Computed values

DD-PBE0 run on Au substituting for Si at the Σ19 (331)[1-10] symmetric tilt grain boundary in diamond-cubic Si, charge 0, one solute atom per 0.97 nm² (remark: not checked against measurements; its electronic state is unsure) finished: segregation energy from a substitutional site in bulk Si (negative if bound) (most stable site) = -0.69 eV